First-principles data

compound & space group & case & functional & remark & smallest-magnitude principal value of the ¹⁷⁷Hf hyperfine tensor [MHz] & intermediate-magnitude principal value of the ¹⁷⁷Hf hyperfine tensor [MHz] & largest-magnitude principal value of the ¹⁷⁷Hf hyperfine tensor [MHz] \\
\hline
monoclinic hafnia & P21/c & Ti_i, charge -1, spin 1/2, about C1 symmetry, nucleus: Hf with 7 O at 2.03 to 2.27 Å, 5.09 Å from the atom with the most spin & HSE06 & hardly checked against measurements for such a metal; the orbital term is left out, and may be large; the isotropic part lacks core polarization & 7.98 & 8.53 & 8.83 \\